bare α-quartz SiO2(0001), closed by siloxane bridges, band of the Hf-O stretch of O bonded to Hf and Si (mixed with the Si-O stretch of O bonded to Hf and Si; one mode per cell) at the reacting site after the step Hf(NEtMe)4 → Hf(NEtMe)3* + NEtMe*, lateral cell size 1.4 nm²
functional: r2SCAN+rVV10
remark: the product may have lower forms
mean length of the stretching bonds: 1.940 Å
Cartesian force constant between the bond's two atoms (along the bond): 21.2 eV/Å²
share of the named motion in the band: 34 %